Calculated properties

Crystal & Symmetry & Theory & Remark & Formation energy [eV/atom] \\
\hline
Ca$_{2}$MgMoO$_{6}$ & C2/m, No. 12 & r2SCAN & doubtful: it includes the strain energy of another functional's geometry & -2.9 \\